Calculated properties

1. gas-phase reaction TaCl4(OSiH3) → TaCl3(OSiH3) + Cl: ωB97M-V//PBE0-D3(BJ) bond dissociation enthalpy at 298 K 366.8 kJ/mol, Gibbs energy of reaction at 298 K and 1 bar 323 kJ/mol, Gibbs energy of reaction at 500 K and 1 bar 293 kJ/mol, Gibbs energy of reaction at 700 K and 1 bar 264 kJ/mol
2. gas-phase proton-transfer reaction SiCl4 + HCOOH → SiCl3OCHO + HCl: transition-state theory with Eckart tunneling on ωB97M-V//ωB97X-D3(BJ) (remark: this method missed its lab check on rates) log10 of the reaction probability per collision (100 °C, high-pressure limit) -16.1, log10 of the reaction probability per collision (200 °C, high-pressure limit) -13.8, log10 of the reaction probability per collision (300 °C, high-pressure limit) -12.3, log10 of the reaction probability per collision (400 °C, high-pressure limit) -11.3
3. OH-covered amorphous SiO2 (4.1 nm⁻²), etch step (*O)3Si(OH) + HF(g) + HF(g) → (*O)2SiF(OH) + *OH + HF(g) (HF breaking the Si-O back bond, with a second HF as the proton's relay), initial d(Si–O) = 1.60, 1.63, 1.64, 1.64 Å at one Si site, 1.45 nm² supercell: RPBE//r2SCAN+rVV10 (remark: r2SCAN+rVV10 missed its lab check on barriers; one patch of a glass that a learned potential made; one site of one small amorphous model; the surface is metastable, as it has a lower form) activation barrier (from the adsorbed state) 0.95 eV, transition-state energy (relative to the separated reactants) 0.64 eV, reverse barrier (from the adsorbed products) 1.22 eV
4. gaseous CrOCl, name: chlorooxochromium: CCSD(T)//ωB97X-D3(BJ) (remark: not checked against measurements; a ground state's spin is unsure; spin-contaminated) adiabatic ionization energy 9.16 eV
5. [Ga(C2H3N3)(OH)(H2O)4]²⁺(aq), octahedral, singlet, ligand bound by 1 ring N, protonated at ring N; ligand, in any protonation state: 1,2,4-triazole: ωB97M-V/SMD//B3LYP-D4 with no outer waters intrinsic atomic orbital charge on Ga 1.33 e, intrinsic atomic orbital charge on the 1,2,4-triazole ligand 0.37 e, intrinsic atomic orbital charge on the hydroxide ligand -0.55 e, mean intrinsic atomic orbital charge per water ligand 0.21 e, intrinsic atomic orbital charge on the most positive H 0.448 e
6. reaction Al(acac)(CH3)2* → Al(acac)(CH3)* + CH3* on Al/Ir-terminated IrAl(110), acac: acetylacetonate: rev-vdW-DF2 (remark: this method puts whole depositions too far uphill; a bond is so stretched that an adsorbate may be little more than its pieces) reaction energy (each species adsorbed separately) -0.60 eV
7. PtAl2 (Fm-3m), (1 1 1) slab, outer planes as cut: Pt/Al/Al/Pt at depths of 0.0/0.9/2.6/3.4 Å: optB88-vdW//rev-vdW-DF2 (remark: not checked against measurements) work function 4.75 eV
8. VP4 (C2/c): RPBE//rev-vdW-DF2 (remark: not checked against measurements) formation energy (from solid V and black phosphorus) -0.36 eV/atom
9. P42/nmc tetragonal HfO2, Er on 6.25% of cation sites, compensating O vacancies on 1.56% of O sites, stress-free, Hf30Er2O63 SQS supercell, one configuration: r2SCAN+rVV10 (remark: not checked against measurements) Hill bulk modulus 204 GPa, Hill shear modulus 65 GPa
10. an isolated pair of neutral Re and Pb atoms, lowest electronic state found, head-on collision, by centre-of-mass energy: scalar-relativistic r2SCAN (remark: not checked against measurements) distance of closest approach (at 300 eV) 1.038 Å, distance of closest approach (at 1000 eV) 0.789 Å, distance of closest approach (at 3000 eV) 0.594 Å
11. two-atom system of uncharged Ag and Ir in free space, lowest state found, referenced to the free atoms: scalar-relativistic PBE0 (remark: not checked against measurements; lacks spin-orbit coupling, which matters here) interaction energy (1.1 Å apart) 168.0 eV, interaction energy (1.2 Å apart) 107.8 eV, interaction energy (1.3 Å apart) 69.35 eV, interaction energy (1.4 Å apart) 44.39 eV, interaction energy (1.5 Å apart) 28.32 eV, interaction energy (1.6 Å apart) 17.91 eV
12. iPrOH adsorbed on bare Si(100), with buckled dimers (p(2×2)), intact molecule, surface coverage 0.85 nm^-2: r2SCAN+rVV10 (remark: this method missed its lab check) adsorption energy (negative if bound) -1.41 eV